DFT results

| compound | case | theory | remark | adsorption energy of the reacted state relative to the gas-phase molecule (negative if exothermic) [eV] |
|---|---|---|---|---|
| AlMe2(OiPr) adsorbed on Si(100)-(2×1), with one F on each dimer atom | coverage 0.85 per nm², reacted: AlC5H13OF (with F from the surface, on Si) | HSE06-D3//r²SCAN+rVV10 | not checked against measurements; counts from the monomer, though the vapour can be largely dimers; other products may be lower | -1.97 |